First-principles data

According to MACE-MPA-0 (machine-learned potential), PbSnSSe (R-3m, no. 166) has a volume per atom of 27.6 A^3/atom.
At the DFT-r2SCAN level, Sn substituting for Si in Ag2GeSiTe4 (Fmm2) (16.7% Sn) shows a DOS within ~0.4 eV of E_F of 0.110 states/eV per atom.